CrFeCo2 (P4/mmm, #123) was studied in r²SCAN, where its stiffness coefficient c11 equals 243 GPa, its stiffness coefficient c12 equals 139 GPa, its stiffness coefficient c13 equals 124 GPa, its stiffness coefficient c33 equals 213 GPa, its stiffness coefficient c44 equals 166 GPa and its stiffness coefficient c66 equals 140 GPa. beta-lithium sulphate (P21/c, #14) was studied in r²SCAN, where its stiffness coefficient c46 equals -4.3 GPa. Within r²SCAN, La8Si5Bi (I-4, #82) is found to have a stiffness coefficient c16 of 3.1 GPa. strontium nitride (R-3c, #167) was studied in r²SCAN, where its stiffness coefficient c11 equals 103 GPa, its stiffness coefficient c12 equals 50.4 GPa, its stiffness coefficient c13 equals 32.9 GPa, its stiffness coefficient c33 equals 89.5 GPa, its stiffness coefficient c44 equals 25.7 GPa and its stiffness coefficient c14 equals 3.9 GPa. SrLa2Co (R-3m, #166) was studied in r²SCAN, where its stiffness coefficient c11 equals 41.7 GPa, its stiffness coefficient c12 equals 26.5 GPa, its stiffness coefficient c13 equals 10.0 GPa, its stiffness coefficient c33 equals 29.8 GPa, its stiffness coefficient c44 equals 5.3 GPa and its stiffness coefficient c14 equals 2.4 GPa. DyFeGe2 (P21/m, #11) was studied in r²SCAN, where its stiffness coefficient c11 equals 164 GPa, its stiffness coefficient c12 equals 64.6 GPa, its stiffness coefficient c13 equals 61.4 GPa, its stiffness coefficient c22 equals 152 GPa, its stiffness coefficient c23 equals 68.7 GPa and its stiffness coefficient c33 equals 159 GPa. CaMn2HfO6 (R3, #146) was studied in r2SCAN+U, where its stiffness coefficient c11 equals 289 GPa, its stiffness coefficient c12 equals 142 GPa, its stiffness coefficient c13 equals 87.2 GPa, its stiffness coefficient c33 equals 177 GPa, its stiffness coefficient c44 equals 62.3 GPa and its stiffness coefficient c14 equals 5.5 GPa. Sr5Ga2Ge (I4/mcm, #140) was studied in r²SCAN, where its stiffness coefficient c11 equals 41.5 GPa, its stiffness coefficient c12 equals 24.6 GPa, its stiffness coefficient c13 equals 20.6 GPa, its stiffness coefficient c33 equals 40.3 GPa, its stiffness coefficient c44 equals 19.8 GPa and its stiffness coefficient c66 equals 23.2 GPa.